Calculated properties

Ce3AlN [Pm-3m]
functional: DFT-r2SCAN
total magnetic moment per atom: 0.57 Bohr magnetons per atom

1T-PdSe2
functional: PBEsol+DMFT
maximum long-time d-shell magnetic moment in the paramagnetic phase: 0.029 μ_B
largest unscreened (instantaneous) d-shell local moment: 0.960 μ_B
ratio of the quasiparticle effective mass to the band mass: 1.036